Calculated properties

At the r2SCAN+U level, trigonal ScCoLiF6 (P-31c) shows a mean net atomic charge of Li from Bader analysis of 0.93 e, a mean net atomic charge of Co from Bader analysis of 1.53 e, a mean net atomic charge of Sc from Bader analysis of 2.24 e and a mean net atomic charge of F from Bader analysis of -0.78 e.